Calculated properties

- PbS in Amm2: r2SCAN formation enthalpy -0.52 eV per atom; vs expt.: PbS (Fm-3m): formation enthalpy = -100.4 kJ/mol (298 K)
- V3Ni2 in C2/c: r2SCAN+rVV10 formation enthalpy -0.04 eV per atom